First-principles data

r2SCAN+rVV10 run on amorphous La2Si2O7 network, reaction La-O + H2S → La-SH + H-O of one molecule with one La-O bond, at one 2.51 Å bond picked as typical, with the attacked La bonded to 8 O, and the leaving O to 1 Si and 3 La at angles of 103°, 106° and 118° to the bond, in the product (remark: a learned potential made the glass; other bonds change too; the molecule splits at another bond first; the attacked bond doesn't fully break) finished: distance from the attacked La to the leaving O = 2.65 Å, distance from the attacked La to the molecule's S = 3.20 Å, distance from the molecule's S to the transferred H = 3.86 Å, distance from the leaving O to the transferred H = 1.00 Å
r2SCAN+rVV10 run on amorphous La2O3 network, reaction La-O + HCl → La-Cl + H-O of one molecule with one La-O bond, at one 2.41 Å bond picked as typical, with the attacked La bonded to 6 O, and the leaving O to 4 La at angles of 95°, 98° and 110° to the bond, in the product (remark: a learned potential made the glass; other bonds change too; the molecule falls apart with no barrier; the attacked bond doesn't fully break) finished: distance from the attacked La to the leaving O = 2.91 Å, distance from the attacked La to the molecule's Cl = 2.97 Å, distance from the molecule's Cl to the transferred H = 3.61 Å, distance from the leaving O to the transferred H = 0.99 Å